trigonal Nb2C (P-3m1), Ge(Nb) center, 1 in every 18 substituted
functional: optB86b-vdW
density of states N(E) averaged over approximately E_F ± 0.4 eV: 0.449 states/eV per atom

cubic RhMo3 (Pm-3n)
functional: PET-OMat-S (machine-learned potential)
longitudinal wave velocity of the polycrystalline aggregate: 5.762 km s⁻¹
transverse sound velocity v_t of the polycrystalline aggregate: 2.750 km s⁻¹
Debye temperature from elastic constants: 370.3 K

InAl4P2As3 (Cm), (010) surface, 6.0 Å film
functional: r2SCAN
EA: 4.87 eV

monoclinic CaK8Se9 (Cm), mid pair
functional: N12
remark: doubtful: it includes the strain energy of another functional's geometry
E(pair) − E(isolated defects): -0.462 eV